Computed values

LDA predicts that polar orthorhombic (Pca21) HfO2 with Ti on 6.25% of the cation sites ((111) film at -2% biaxial strain, one quasi-random Hf30Ti2O64 cell, lowest unconstrained path found for polarization reversal in 32 formula units) (remark: not checked against measurements) has a ferroelectric switching barrier of 26.1 meV per formula unit.